DFT results

MgO (Fm-3m), F_O–V_Mg complex, charge +1, spin 1, about Cs symmetry, nucleus: Mg with 6 O at 2.00 to 2.24 Å, 4.8 Å from the atom with the most spin by HSE06 (remark: HSE06, which gave the structure, may spread the hole too far; the isotropic part lacks core polarization) => isotropic ²⁵Mg hyperfine coupling a 2.86 MHz, axial ²⁵Mg hyperfine coupling b (A∥ = a + 2b) -0.38 MHz